Calculated properties

Q: What does evGW0@PBEsol give for SrAsP2 [P-1, No. 2]?
A: The calculated electronic band gap is 1.06 eV.

Q: What does GGA-PBEsol give for Si3GeC6 [Cm, No. 8] (uniaxial strain ε = +2.4% along [100]) (remark: doubtful: the gap is so narrow that the bands may be crossed or inverted)?
A: The calculated electronic band gap is 0.02 eV.